Computed values

crystal  symmetry  system  functional  elastic strain energy [meV atom⁻¹]  shear stress σ$_s$ [GPa]
AuAgBaF6  No. 5  shear strain of +6.75% between the [001] and [010] directions  vdW-DF-C09  -0.411  -0.088